Calculated properties

CaNi$_5$ (F-43m) | r2SCAN | formation enthalpy: 0.08 eV per atom
MnN$_4$ (I4$_1$/amd) | r2SCAN | formation enthalpy: 0.09 eV per atom